Q: What does r2SCAN give for Ba2In2Ge in C2/m?
A: The heat of formation is -0.6 eV per atom.

Q: What does r2SCAN give for La3Ni in Pnma?
A: The average QTAIM atomic volume of La is 31.9 Å3 and the average QTAIM atomic volume of Ni is 26.3 Å3.

Q: What does r2SCAN give for ordered Sr0.5Ca0.5Pd in P4/mmm?
A: The bulk elastic modulus is 53 GPa.

Task: estimate the r2SCAN result for Hf2ZnN in R-3m.
Answer: Hf 5d PDOS per atom integrated over occupied states 2.9, mean energy of the filled hafnium 5d states measured from the Fermi level -2.86 eV, Zn 3d PDOS per atom integrated over occupied states 9.9, mean energy of the filled zinc 3d states measured from the Fermi level -7.17 eV, N 2p PDOS per atom integrated over occupied states 4.1 and mean energy of the filled nitrogen 2p states measured from the Fermi level -5.74 eV

Task: estimate the r2SCAN result for Hf2Ti2Nb3 in R-3m.
Answer: magnetization M 0.0 μB per atom

Task: estimate the r2SCAN result for Ta3IrN in Cmcm.
Answer: crystallographic density Dx 17.1 g/cm3

Q: What does r²SCAN+rVV10 give for Y4IrTeSe2 in P2/m?
A: The magnetization M is 0.0 μB per atom.

Q: What does r2SCAN give for ZrNi15Si4 in P4/mmm?
A: The shortest Ni–Si distance is 2.43 Å, the closest Ni–Ni contact distance is 2.44 Å and the shortest Zr–Ni distance is 2.50 Å.